Simulation summary

We ran optB88-vdW//rev-vdW-DF2 on the dissociation of adsorbed CH₂C(C)CH₂ into adsorbed CH₂C(C)CH and H on Mo(111) (remark: the same calculation in rev-vdW-DF2 missed its lab check) and found that its barrier height from the adsorbed reactant to the transition state is 0.54 eV. When SiH₂Br₂* dissociation into SiHBr₂* and H* on the Si-terminated C49-TiSi₂(021) surface (a < c < b) is calculated with r2SCAN+rVV10//rev-vdW-DF2 (remark: the same calculation in rev-vdW-DF2 missed its lab check; DFT didn't follow the whole path), the barrier height from the adsorbed reactant to the transition state is 0.15 eV and the apparent activation energy relative to the gas-phase reactant is -0.23 eV. We ran optB88-vdW//rev-vdW-DF2 on the dissociation of adsorbed NH₂NH into adsorbed NHNH and H on Ru(101̄1) (remark: the same calculation in rev-vdW-DF2 missed its lab check) and found that its barrier height from the adsorbed reactant to the transition state is 0.82 eV. We ran r2SCAN+rVV10//rev-vdW-DF2 on the dissociation of adsorbed CHCHCHCHCCHC into adsorbed CCHCHCHCCHC and H on Rh(111) (remark: the same calculation in rev-vdW-DF2 missed its lab check; the slab's lower magnetic state isn't used) and found that its barrier height from the adsorbed reactant to the transition state is 0.35 eV. When the reaction Si(CH3)2(N(C(CH3)(NCH3))(CH3))* → Me-amd* + Si(CH3)2* on Ir(111) (Me-amd: N,N'-dimethylacetamidinate) is calculated with r2SCAN+rVV10//rev-vdW-DF2 (remark: the same calculation in rev-vdW-DF2 missed its lab check), the barrier height from the adsorbed reactant to the transition state is 0.32 eV. We ran RPBE//rev-vdW-DF2 on the reaction Ti(N(CH3)2)2(HCl)(NH)Cl* → Ti(N(CH3)2)2(NH)Cl* + HCl* on N/Ti-terminated TiN(100) (remark: freeing the products takes more than this barrier; only an estimate, as no saddle converged; a reactant or product has no intact minimum; the top lies below the separated reactants or products) and found that its barrier height from the adsorbed reactant to the transition state is -0.11 eV. We ran RPBE//rev-vdW-DF2 on C₂H₂* → 2 CH* on Si-terminated CoSi₂(111) (remark: the saddle has no imaginary mode on a rigid slab) and found that its barrier height from the adsorbed reactant to the transition state is 1.97 eV and its apparent activation energy relative to the gas-phase reactant is 0.13 eV. We ran RPBE//rev-vdW-DF2 on CH₂NH₂_ad → CH₂NH_ad + H_ad on RhSi(011) (MnP-type, Si-terminated, axes b < a < c) and found that its barrier height from the adsorbed reactant to the transition state is 0.93 eV. When H loss from adsorbed Mo(NH₃)Br₃ to give Mo(NH₂)Br₃* and H* on β-Mo₂N(001) with Mo/N termination is calculated with rev-vdW-DF2 (remark: this method missed its lab check; the barrier may be far too high, as the path may not begin at the reactant's lowest pose), the barrier height from the adsorbed reactant to the transition state is 0.58 eV. We ran rev-vdW-DF2 on the dissociation of adsorbed CH₃C into adsorbed CH₂C and H on Ni(111) (remark: this method missed its lab check) and found that its barrier height from the adsorbed reactant to the transition state is 0.91 eV. We ran rev-vdW-DF2 on CH₂NH₂(ads) → CH₂NH(ads) + H(ads) on Si-terminated tetragonal MoSi₂(112) (remark: this method missed its lab check; the surface itself rearranges) and found that its barrier height from the adsorbed reactant to the transition state is 1.04 eV. When RuAl(100), Al-terminated: cyclo[CCCCHCH]* → CCHCHCC* is calculated with optB88-vdW//rev-vdW-DF2 (remark: the same calculation in rev-vdW-DF2 missed its lab check), the barrier height from the adsorbed reactant to the transition state is 1.62 eV. When the reaction Ta((CH3)3CN)(N(CH3)2)(NH)* → Ta((CH3)3CN)(HN(CH3)2)N* on N-terminated ε-TaN(10-11) is calculated with RPBE//rev-vdW-DF2, the barrier height from the adsorbed reactant to the transition state is 1.78 eV. When the reaction Cu(iPr-amd)* → Cu(CH3CH(CH2)NC(CH3)NCH(CH3)CH3)* + H* on Al-terminated θ-CuAl2(001) (iPr-amd: N,N'-diisopropylacetamidinate) is calculated with rev-vdW-DF2 (remark: this method missed its lab check), the barrier height from the adsorbed reactant to the transition state is 1.45 eV and the apparent activation energy relative to the gas-phase reactant is -2.87 eV. When the reaction CH2NH2* → CHNH2* + H* on Si-terminated TiSi(210) (axes b < c < a) is calculated with r2SCAN+rVV10//rev-vdW-DF2 (remark: the same calculation in rev-vdW-DF2 missed its lab check), the barrier height from the adsorbed reactant to the transition state is 0.90 eV.